DFT results

When the (110) surface of NbPtAl (space group Imma) is calculated with r2SCAN, the E_surf is 2.2 J/m^2.